Calculated properties

According to LDA, the point defect Cu_Pt in PtAs [P-3m1, #164] (1 in 18) has a DOS within ~0.4 eV of EF of 0.397 states/eV per atom.

At the r²SCAN+rVV10 level, the neutral point defect V_Cr in Cr3Mo4 [P6/mmm, #191] (28-atom cell) shows a DOS within ~0.4 eV of EF of 0.930 states/eV per atom.

At the TASK level, La2Ni4GeP3 [P4mm] shows a DOS within ~0.4 eV of EF of 0.468 states/eV per atom.

At the r2SCAN level, the point defect Zn_Al in Al3AuCa3Ge2 [P31m, #157] (1 in 9) shows a DOS within ~0.4 eV of EF of 0.158 states/eV per atom.

At the HSE12 level, the point defect Ba_Sr in GaCuNiSr [R3m, #160] (1 in 8) shows a DOS within ~0.4 eV of EF of 0.377 states/eV per atom.

According to r2SCAN, Ti substituting for Cr in YCr2O6 [P-31m] (1 in 6) has a DOS within ~0.4 eV of EF of 0.334 states/eV per atom, a spin polarization near the Fermi level of 100 %, a total spin magnetic moment of the cell of 7 μ_B and a largest on-site spin moment of 1.519 μ_B.

At the BLYP level, Sn substituting for Ga (next to 8 Ga and 4 Hf) in HfZrGa6 [P4/mmm] (1 in 24) shows a DOS within ~0.4 eV of EF of 0.441 states/eV per atom.

According to PBEsol, a neutral Ba vacancy (14-fold site) in Ba3Cu3Si2 [R-3m] (32-atom cell) has a DOS within ~0.4 eV of EF of 0.358 states/eV per atom.